Calculated properties

1. FrK2Cu3Sb2 (space group R-3m): DFT-r2SCAN reciprocal of the direction-averaged inverse hole effective mass 0.604 m₀